{"compound": "SrAl₄SnO₂(BO₃)₄", "space_group": "P1̄", "method": "r²SCAN", "shear modulus [GPa]": 28, "Young modulus [GPa]": 69}
{"compound": "LaYSe₃ (011)", "space_group": "Pnma", "method": "r2SCAN+rVV10", "surface energy per unit area [J/m^2]": 0.7}
{"compound": "Sr₄RhSn₂O₁₀", "space_group": "P2₁/c", "method": "r²SCAN", "shear modulus [GPa]": 67, "Young modulus [GPa]": 174}
{"compound": "K2Pt", "space_group": "I4/mcm", "method": "r²SCAN", "mean atomic volume [Å^3/atom]": 32}
{"compound": "Cs2K2Ni3F10", "space_group": "I4/mmm", "method": "r2SCAN+rVV10", "mean atomic volume [Å^3/atom]": 15}
{"compound": "CuNi4Co4Ga3O16", "space_group": "P-4m2", "system": "(001) surface, slab: large", "method": "r²SCAN", "ΔE_ads(OH) at the r²SCAN level [eV]": 0.60, "ΔE_ads(OOH) at the r²SCAN level [eV]": 3.49, "ΔEad(OH) − ΔEad(OOH) from DFT with r²SCAN [eV]": -2.88}
{"compound": "TiAl₁₂", "space_group": "Im3̄", "method": "r²SCAN", "ρ [g/cm³]": 2.81, "energy relative to competing phases [meV/atom]": 80, "crystal binding energy relative to isolated atoms [eV per atom]": 3.73, "D(EF) [per eV per atom]": 0.66}
{"compound": "MoOsB4", "space_group": "Pmmn", "method": "r²SCAN", "mean atomic volume [Å^3/atom]": 9}
{"compound": "GdCu₁₈In₉Ga₈O₃₆", "space_group": "P3̄m1", "method": "r²SCAN", "mean atomic volume [Å^3/atom]": 13}
{"compound": "Hf2Hg", "space_group": "P63/mmc", "system": "(10-10) surface", "method": "r²SCAN", "surface energy per unit area [J/m^2]": 1.4}
{"compound": "CrSi2-type NbGe₂", "method": "revTPSS", "total magnetic moment per atom [μB per atom]": 0.0}
{"compound": "Li9Ni8Al19H", "space_group": "Cm", "system": "no spin", "method": "r²SCAN", "ρ [g/cm³]": 3.76, "crystal binding energy relative to isolated atoms [eV per atom]": 3.70, "D(EF) [per eV per atom]": 0.152}